orthorhombic Co2NiPtB2 (space group #42) by PET-OMat-S (machine-learned potential) => energy of mixing from CoNiB and CoPtB in the Fmmm structure -20.93 meV/atom